Calculated properties

Within r2SCAN with half a core hole, an O atom (neighbours Ga at 1.77 Å (which has 4 O), Ga at 1.79 Å (4 O)) in indium gallium oxide (amorphous, 1 In per 1 Ga) (defect-free, quenched sample 8, 1 eV broadening, energy scale calibrated to ZnO's measured peak) (remark: not checked against measurements; a learned potential made the glass) is found to have a peak cross-section of the O K-edge absorption (1st of 2 peaks) of 1.00 Mb and a peak cross-section of the O K-edge absorption (2nd of 2 peaks) of 0.88 Mb. Within r2SCAN, K migration by the interstitial mechanism in HfSiO4 (I41/amd) (path: the lowest for long-range travel along one line, charge +1) (remark: not checked against measurements) is found to have a migration barrier at a hydrostatic volume change of -1.5% of 0.066 eV, a migration barrier at a hydrostatic volume change of +1.5% of 0.037 eV, a migration barrier at -2% biaxial strain in the (001) plane of 0.096 eV, a migration barrier at +2% biaxial strain in the (001) plane of 0.014 eV, a migration barrier at -1% strain under uniaxial stress along [100] in the most favourable orientation of 0.054 eV and a migration barrier at +1% strain under uniaxial stress along [100] in the most favourable orientation of 0.044 eV. Within r2SCAN, an O atom (bonded to 4 Zn at 1.94 to 2.00 Å) in indium zinc oxide (amorphous, 1 In per 5 Zn) (defect-free, quenched sample 6) (remark: such values missed their lab check; a learned potential made the glass) is found to have a quadrupole coupling C_Q of ¹⁷O of 1.49 MHz and a field-gradient asymmetry η of 0.80. Within ωB97M-V//ωB97X-D3(BJ), the gas-phase dissociation Ta(CH2SiMe3)Cl4 → TaCl4 + CH2SiMe3 (remark: not checked against measurements) is found to have a bond dissociation energy at 0 K of 2.55 eV. Within ωB97X-D3(BJ), the precursor complex of the gas-phase proton-transfer ligand exchange Pt(acac)2 + CH₃CH(CH₃)OH → Pt(CH₃CH(CH₃)O)(acac) + Hacac (singlet; Hacac: acetylacetone (enol), acac: acetylacetonate) is found to have a H-O distance (bond that the reaction forms) of 2.19 Å and a H-O Mayer bond order (bond that the reaction forms) of 0.00. the reaction Ni(iPr-dad)* → Ni* + iPr-dad* on Ni/Si-terminated NiSi(111) (iPr-dad: 1,4-diisopropyl-1,4-diazabutadiene) was studied in rev-vdW-DF2 (remark: this method missed its lab check; the saddle has no imaginary mode on a rigid slab), where its activation barrier from the adsorbed reactant equals 0.92 eV. Within DD-r2SCAN, the Fe_Ga–Be_Ga complex in monoclinic Ga₂O₃ (in its lowest form at each charge) (remark: not checked against measurements) is found to have a relaxation volume (charge 0) of -5.3 Å³. Within PBE0-D3(BJ)//ωB97X-D3(BJ), the gas-phase dissociative ionization e⁻ + W(CO)5(NMe3) → W(CO)4(NMe3) + CO⁺ + 2 e⁻ (remark: not checked against measurements) is found to have a thermochemical threshold energy at 0 K of 15.80 eV. Within r2SCAN, nitrogen incorporated in place of oxygen in an amorphous Ga-Zn-O network (Ga-to-Zn ratio of 1 to 1) (charge +1, as N bonded to an O, with O bonded to Ga at 1.86 Å, Zn at 2.29 Å, and N bonded to Zn at 1.88 Å, Ga at 1.88 Å, Zn at 2.12 Å) (remark: a learned potential made the glass; the holes would rather be in the valence band) is found to have a O-N bond length of 1.502 Å, a highest harmonic wavenumber of the defect's atoms, with the host held of 830 cm-1, a Bader charge of that O of -0.88 e and a Bader charge of that N of -0.91 e. Within r2SCAN, Ir self-adatom on fcc Ir(210) (ideal cut) (remark: not checked against measurements; this ideal face wouldn't be stable in equilibrium) is found to have a Vineyard attempt frequency (across [001]) of 18 THz and a magnitude of the saddle's imaginary frequency (across [001]) of 0.7 THz. Within HISS, the S_N–O_N complex in GaN (net spin 1 μB at charge +1 and 0 μB at charge 0) (remark: one charge is never the lowest (negative U); the pair isn't bound at some charges; such values missed their lab check) is found to have a vertical photoionization energy (electron release from charge 0) of 2.13 eV and a vertical emission energy if radiative (hole capture at charge 0) of 1.93 eV. wurtzite-type ZnO containing In at 8.33% of cation sites and charge-balancing cation vacancies at 4.17% of cation sites (stress-free, one quasi-random Zn42In4O48 cell) was studied in PBEsol (remark: not checked against measurements; the gap is narrow, which makes responses unsure), where its static permittivity perpendicular to c (at fixed strain) equals 10.30 and its static permittivity along c (at fixed strain) equals 14.27. Within RPBE on r2SCAN geometries, V interstitial in a-ZrB₂ (relaxed from the largest voids, mean over sites) (remark: not checked against measurements; a learned potential made the glass) is found to have a solution energy (against bulk V) of 0.20 eV. C substituting for Si at the coincidence CoSi₂–bilayer graphene interface (Si-terminated CoSi₂(111)) (one solute atom per 1.10 nm², matched at 3:7 surface cells, rotated by 10.9°, graphene strained by 0.1% and 0.1%) was studied in r2SCAN+rVV10 (remark: the same calculation in r2SCAN missed its lab check; an idealized interface, with no sites tried inside the graphene), where its Rice-Wang change in the work of separation per solute atom (negative if embrittling) (solute on the CoSi2 fracture surface) equals 0.06 eV and its change in the work of separation per area (solute on the CoSi2 fracture surface) equals 0.01 J/m². substrate-free 1L-TiS₃ with one adsorbed Au atom was studied in r2SCAN+rVV10 (remark: depends on the cell's size; a carrier spreads over the cell; the same atoms are lower as another defect; such values missed their lab check), where its transition level above valence band (+1/0) equals 0.21 eV, its transition level below conduction band (+1/0) equals 0.32 eV and its transition level relative to the vacuum level (+1/0) equals -5.38 eV. Ag on Zn's site next to a vacancy of Zn in wurtzite ZnO (P63mc) (charge -1) was studied in r2SCAN (remark: such values missed their lab check, which had only other elements), where its initial-state Zn 2p binding-energy shift from the perfect crystal (mean over 2 atoms 2.8 Å from the defect's centre) equals -0.31 eV, its initial-state Zn 2p binding-energy shift from the perfect crystal (mean over 2 atoms 3.4 Å from the defect's centre) equals -0.48 eV, its initial-state Zn 2p binding-energy shift from the perfect crystal (one atom 3.8 Å from the defect's centre, the lower in value of 2 sorts there) equals -0.65 eV, its initial-state Zn 2p binding-energy shift from the perfect crystal (mean over 2 atoms 3.8 Å from the defect's centre, the higher in value of 2 sorts there) equals -0.42 eV, its initial-state Zn 2p binding-energy shift from the perfect crystal (one atom 4.2 Å from the defect's centre) equals -0.65 eV and its initial-state Zn 2p binding-energy shift from the perfect crystal (one atom 4.3 Å from the defect's centre) equals -0.65 eV.